Computed values

Formula	Case	Method	Remark	Result
second transition state in the aqueous oxidation of the Si-H bond of Si(SiH3)(OH)2-H (a cluster model of silicon) by H2SO5	3 further explicit waters, etchant at 1 mol/L, its parts already together, multistep oxidation; at this point: H-O forms, Si-H breaks, O-O breaks and 2 H transfers	ωB97M-V/SMD//B3LYP-D4	-	Wiberg index of the scissile Si–H bond to the leaving group 0.59; IAO charge on the central Si atom 1.26 e; net atomic charge of the leaving H from IAO population analysis -0.15 e
the intermediate in the aqueous cleavage of the Si-H bond of SiH(SiH3)F-H (a cluster model of silicon) by HF2⁻	3 further explicit waters, etchant at 1 mol/L, associative path; at this point: adduct	ωB97M-V/SMD//B3LYP-D4	-	Wiberg index of the scissile Si–H bond to the leaving group 0.90; IAO charge on the central Si atom 0.94 e; net atomic charge of the leaving H from IAO population analysis -0.20 e
second transition state in the aqueous cleavage of the Si-H bond of SiH-H on an edge of a ten-atom cage cut from silicon and capped with H, as on a (100) face (a cluster model of silicon) by water (helped by NH3)	3 further explicit waters, etchant at 1 mol/L, associative path; at this point: Si-H breaks and H transfer	ωB97M-V/SMD//B3LYP-D4	-	Wiberg index of the scissile Si–H bond to the leaving group 0.27; IAO charge on the central Si atom 0.63 e; net atomic charge of the leaving H from IAO population analysis -0.28 e
the first transition state in the aqueous cleavage of the Si-H bond of Si(SiH3)3-H (a cluster model of silicon) by OH⁻	6 further explicit waters, etchant at 1 mol/L, associative path; at this point: Si-O forms	ωB97M-V/SMD//B3LYP-D4	-	Wiberg index of the scissile Si–H bond to the leaving group 0.82; IAO charge on the central Si atom 0.11 e; net atomic charge of the leaving H from IAO population analysis -0.22 e; Wiberg bond index of the forming Si–O bond 0.16
first transition state in the aqueous oxidation of the Si-H bond of Si(SiH3)3-H (a cluster model of silicon) by HO2⁻	1 further explicit water, etchant at 1 mol/L, multistep oxidation; at this point: Si-O forms	ωB97M-V/SMD//B3LYP-D4	-	Wiberg index of the scissile Si–H bond to the leaving group 0.82; IAO charge on the central Si atom 0.14 e; net atomic charge of the leaving H from IAO population analysis -0.23 e; Wiberg bond index of the forming Si–O bond 0.19
first transition state in the aqueous cleavage of the Si-H bond of SiH2(GeH3)-H (a cluster model of SiGe) by HF2⁻ with NH4⁺	3 further explicit waters, etchant at 1 mol/L, its parts already together, associative path; at this point: Si-F forms and 2 H transfers	ωB97M-V/SMD//B3LYP-D4	-	Wiberg index of the scissile Si–H bond to the leaving group 0.93; IAO charge on the central Si atom 0.59 e; net atomic charge of the leaving H from IAO population analysis -0.16 e; Wiberg bond index of the forming Si–F bond 0.18
second transition state in the aqueous oxidation of the Si-H bond of Si(SiH3)F2-H (a cluster model of silicon) by peracetic acid with HF	3 further explicit waters, etchant at 1 mol/L, its parts already together, multistep oxidation; at this point: H-O forms, Si-H breaks, O-O breaks and H transfer	ωB97M-V/SMD//B3LYP-D4	-	Wiberg index of the scissile Si–H bond to the leaving group 0.59; IAO charge on the central Si atom 1.38 e; net atomic charge of the leaving H from IAO population analysis -0.20 e
the first transition state in the aqueous oxidation of the Si-H bond of Si(SiH3)(OH)2-H (a cluster model of silicon) by ClO⁻	3 further explicit waters, etchant at 1 mol/L, multistep oxidation; at this point: Si-O forms	ωB97M-V/SMD//B3LYP-D4	-	Wiberg index of the scissile Si–H bond to the leaving group 0.86; IAO charge on the central Si atom 1.23 e; net atomic charge of the leaving H from IAO population analysis -0.21 e; Wiberg bond index of the forming Si–O bond 0.23
transition state in the aqueous oxidation of the Si-H bond of SiH(SiH3)2-H (a cluster model of silicon) by HOCl	3 further explicit waters, etchant at 1 mol/L, one-step oxidation; at this point: Si-O forms, H-O forms, Si-H breaks, O-Cl breaks and H transfer	ωB97M-V/SMD//B3LYP-D4	-	Wiberg index of the scissile Si–H bond to the leaving group 0.62; IAO charge on the central Si atom 0.51 e; net atomic charge of the leaving H from IAO population analysis -0.10 e; Wiberg bond index of the forming Si–O bond 0.45
first transition state in the aqueous cleavage of the Si-H bond of SiH3-H by water (helped by NH3)	3 further explicit waters, etchant at 1 mol/L, associative path; at this point: Si-O forms and H transfer	ωB97M-V/SMD//B3LYP-D4	-	Wiberg index of the scissile Si–H bond to the leaving group 0.86; IAO charge on the central Si atom 0.60 e; net atomic charge of the leaving H from IAO population analysis -0.24 e; Wiberg bond index of the forming Si–O bond 0.18
the second intermediate in the aqueous cleavage of the Si-H bond of SiH2(NH2)-H (a cluster model of hydrogen-rich nitride or polysilazane) by OH⁻	3 further explicit waters, etchant at 1 mol/L, associative path; at this point: adduct	ωB97M-V/SMD//B3LYP-D4	-	Wiberg index of the scissile Si–H bond to the leaving group 0.89; IAO charge on the central Si atom 0.99 e; net atomic charge of the leaving H from IAO population analysis -0.21 e; Wiberg bond order of the new Si–O bond 0.62
intermediate in the aqueous cleavage of the Si-H bond of Si(SiH3)2(OH)-H (a cluster model of silicon) by F⁻ with NH4⁺	3 further explicit waters, etchant at 1 mol/L, its parts already together, associative path; at this point: adduct	ωB97M-V/SMD//B3LYP-D4	-	Wiberg index of the scissile Si–H bond to the leaving group 0.92; IAO charge on the central Si atom 0.69 e; net atomic charge of the leaving H from IAO population analysis -0.15 e; Wiberg bond order of the new Si–F bond 0.17
second transition state in the aqueous cleavage of the Si-H bond of Si(SiH3)3-H (a cluster model of silicon) by OH⁻	4 further explicit waters, etchant at 1 mol/L, associative path; at this point: Si-H breaks and H transfer	ωB97M-V/SMD//B3LYP-D4	-	Wiberg index of the scissile Si–H bond to the leaving group 0.14; IAO charge on the central Si atom 0.47 e; net atomic charge of the leaving H from IAO population analysis -0.28 e
the second transition state in the aqueous oxidation of the Si-H bond of SiF3-H by peracetic acid with HF	3 further explicit waters, etchant at 1 mol/L, its parts already together, multistep oxidation; at this point: Si-F forms and H transfer	ωB97M-V/SMD//B3LYP-D4	-	Wiberg index of the scissile Si–H bond to the leaving group 0.78; IAO charge on the central Si atom 1.75 e; net atomic charge of the leaving H from IAO population analysis -0.28 e; Wiberg bond index of the forming Si–F bond 0.24
fifth transition state in the aqueous oxidation of the Si-H bond of SiH(NH2)2-H (a cluster model of hydrogen-rich nitride or polysilazane) by H2O2	3 further explicit waters, etchant at 1 mol/L, multistep oxidation; at this point: H-O forms, Si-H breaks and O-O breaks	ωB97M-V/SMD//B3LYP-D4	probably too high, as this functional overestimates saddles with a long O-O bond	Wiberg index of the scissile Si–H bond to the leaving group 0.54; IAO charge on the central Si atom 1.36 e; net atomic charge of the leaving H from IAO population analysis -0.17 e